{"formula": "H12K2N6Sn", "sg": "R-3", "case": "substitutional aluminum impurity at the tin site (AlSn)", "xc": "r2SCAN with HSE06 band edges", "no. of unpaired e⁻ (charge +1)": 0.00, "no. of unpaired e⁻ (charge 0)": 1, "no. of unpaired e⁻ (charge -1)": 0.00}
{"formula": "CaZnOS", "sg": "P63mc", "case": "Zn vacancy", "xc": "r2SCAN with HSE06 band edges", "no. of unpaired e⁻ (charge +4)": 0.00, "no. of unpaired e⁻ (charge +3)": 1, "no. of unpaired e⁻ (charge +2)": 0.00, "no. of unpaired e⁻ (charge 0)": 0.00, "no. of unpaired e⁻ (charge -1)": 1, "no. of unpaired e⁻ (charge -2)": 0.00}
{"formula": "CuP2Se", "sg": "Pbca", "case": "substitutional iodine impurity at the selenium site (ISe)", "xc": "r2SCAN+rVV10 with HSE06 band edges", "no. of unpaired e⁻ (charge +1)": 0.00, "no. of unpaired e⁻ (charge 0)": 1, "no. of unpaired e⁻ (charge -1)": 0.00}
{"formula": "O6Si2Zr", "sg": "C2/c", "case": "substitutional niobium impurity at the zirconium site (NbZr)", "xc": "r2SCAN with HSE06 band edges", "no. of unpaired e⁻ (charge +1)": 0.00, "no. of unpaired e⁻ (charge 0)": 1, "no. of unpaired e⁻ (charge -1)": 2, "no. of unpaired e⁻ (charge -2)": 3}
{"formula": "RuSi4P4", "sg": "P1", "case": "Si vacancy, site 1a at 0.84 0.97 0.69", "xc": "r2SCAN with HSE06 band edges", "remark": "further charges may be stable", "no. of unpaired e⁻ (charge +1)": 1, "no. of unpaired e⁻ (charge 0)": 0.00, "no. of unpaired e⁻ (charge -1)": 1, "no. of unpaired e⁻ (charge -2)": 0.00, "no. of unpaired e⁻ (charge -3)": 1}
{"formula": "LaVO4", "sg": "P21/c", "case": "V vacancy", "xc": "r2SCAN with HSE06 band edges", "no. of unpaired e⁻ (charge -5)": 0.00}
{"formula": "BiO19Ta7", "sg": "P-6c2", "case": "interstitial bismuth (Bi_i)", "xc": "r2SCAN with HSE06 band edges", "remark": "further charges may be stable", "no. of unpaired e⁻ (charge +3)": 0.00, "no. of unpaired e⁻ (charge +1)": 0.00, "no. of unpaired e⁻ (charge 0)": 1, "no. of unpaired e⁻ (charge -1)": 0.00}
{"formula": "CaCuSb", "sg": "P6_3/mmc", "case": "substitutional lanthanum impurity at the calcium site (LaCa)", "xc": "r2SCAN with HSE06 band edges", "no. of unpaired e⁻ (charge +1)": 0.00, "no. of unpaired e⁻ (charge 0)": 1}
{"formula": "CdMgO2", "sg": "R3m", "case": "interstitial cadmium (Cd_i)", "xc": "r2SCAN with HSE06 band edges", "remark": "further charges may be stable", "no. of unpaired e⁻ (charge +2)": 0.00, "no. of unpaired e⁻ (charge +1)": 1}
{"formula": "Cu8SiSe6", "sg": "Pmn21", "case": "Cu on Si's site", "xc": "r2SCAN with HSE06 band edges", "remark": "further charges may be stable; By its imaginary polar vibration the perfect crystal would distort at 0 K, and these numbers are for the undistorted form", "no. of unpaired e⁻ (charge -1)": 2, "no. of unpaired e⁻ (charge -2)": 1, "no. of unpaired e⁻ (charge -3)": 0.00}
{"formula": "AgIn2SbTe2", "sg": "Cmc2_1", "case": "substitutional vanadium impurity at the indium site", "xc": "r2SCAN+rVV10 with HSE06 band edges", "remark": "further charges may be stable", "no. of unpaired e⁻ (charge 0)": 2}
{"formula": "Ag2GaS4Y", "sg": "P1", "case": "substitutional zirconium impurity at the yttrium site (ZrY), site 1a at 0.38 0.59 0.97", "xc": "r2SCAN with HSE06 band edges", "no. of unpaired e⁻ (charge +1)": 0.00, "no. of unpaired e⁻ (charge 0)": 1}
{"formula": "Mg6O8Sn", "sg": "Fm-3m", "case": "substitutional lithium impurity at the magnesium site (LiMg)", "xc": "r2SCAN with HSE06 band edges", "remark": "further charges may be stable; The perfect crystal gains by a distortion that a defect or a carrier set off in another calculation, so it is probably unstable at 0 K, and these numbers are for the undistorted form", "no. of unpaired e⁻ (charge 0)": 1, "no. of unpaired e⁻ (charge -1)": 0.00}
{"formula": "Ag2GeHgS2Te2", "sg": "C2", "case": "substitutional nitrogen impurity at the sulfur site (NS)", "xc": "r2SCAN+rVV10 with HSE06 band edges", "no. of unpaired e⁻ (charge 0)": 1, "no. of unpaired e⁻ (charge -1)": 0.00}
{"formula": "La2O5Pd2", "sg": "P4_2/m", "case": "palladium-on-lanthanum antisite (PdLa)", "xc": "r2SCAN with HSE06 band edges", "remark": "further charges may be stable", "no. of unpaired e⁻ (charge 0)": 1, "no. of unpaired e⁻ (charge -1)": 0.00}
{"formula": "RuMo2Se4", "sg": "P-1", "case": "interstitial H", "xc": "r2SCAN with HSE06 band edges", "no. of unpaired e⁻ (charge +1)": 0.00, "no. of unpaired e⁻ (charge 0)": 1}
{"formula": "chalcopyrite CuAlSe2", "sg": "I-42d", "case": "interstitial Al", "xc": "r2SCAN with HSE06 band edges", "no. of unpaired e⁻ (charge +3)": 0.00, "no. of unpaired e⁻ (charge +2)": 1, "no. of unpaired e⁻ (charge +1)": 0.00, "no. of unpaired e⁻ (charge -1)": 0.00}
{"formula": "CdHgMg2Se4", "sg": "I-42m", "case": "missing cadmium atom (VCd)", "xc": "r2SCAN+rVV10 with HSE06 band edges", "remark": "further charges may be stable", "no. of unpaired e⁻ (charge +2)": 0.00, "no. of unpaired e⁻ (charge 0)": 0.00, "no. of unpaired e⁻ (charge -1)": 1, "no. of unpaired e⁻ (charge -2)": 0.00}
{"formula": "SiC", "sg": "P63mc", "case": "C vacancy, site 2a at 0 0 0.17", "xc": "r2SCAN with HSE06 band edges", "remark": "further charges may be stable", "no. of unpaired e⁻ (charge +2)": 0.00, "no. of unpaired e⁻ (charge +1)": 1, "no. of unpaired e⁻ (charge 0)": 0.00, "no. of unpaired e⁻ (charge -1)": 1}
{"formula": "walstromite (BaCa2O9Si3)", "case": "substitutional potassium impurity at the barium site (KBa)", "xc": "r2SCAN with HSE06 band edges", "remark": "further charges may be stable", "no. of unpaired e⁻ (charge 0)": 1, "no. of unpaired e⁻ (charge -1)": 0.00}
{"formula": "CuAu-ordered AlGaN2", "case": "missing nitrogen atom (VN)", "xc": "r2SCAN with HSE06 band edges", "no. of unpaired e⁻ (charge +3)": 0.00, "no. of unpaired e⁻ (charge +2)": 1, "no. of unpaired e⁻ (charge +1)": 0.00, "no. of unpaired e⁻ (charge 0)": 1, "no. of unpaired e⁻ (charge -1)": 0.00}
{"formula": "Mg5S4Se", "sg": "I4/mmm", "case": "interstitial sulfur (S_i)", "xc": "r2SCAN with HSE06 band edges", "no. of unpaired e⁻ (charge +2)": 0.00, "no. of unpaired e⁻ (charge +1)": 1, "no. of unpaired e⁻ (charge 0)": 0.00}
{"formula": "BiScTe3", "sg": "R3m", "case": "tellurium-on-bismuth antisite (TeBi)", "xc": "r2SCAN+rVV10 with HSE06 band edges", "remark": "further charges may be stable", "no. of unpaired e⁻ (charge +1)": 0.00, "no. of unpaired e⁻ (charge 0)": 1, "no. of unpaired e⁻ (charge -1)": 0.00, "no. of unpaired e⁻ (charge -3)": 0.00}
{"formula": "CaHfO7Ti2", "sg": "P-1", "case": "missing calcium atom (VCa), site 2i at 0.0 0.25 0.01", "xc": "r2SCAN with HSE06 band edges", "no. of unpaired e⁻ (charge +4)": 0.00, "no. of unpaired e⁻ (charge +2)": 2, "no. of unpaired e⁻ (charge +1)": 1, "no. of unpaired e⁻ (charge 0)": 0.00, "no. of unpaired e⁻ (charge -2)": 0.00}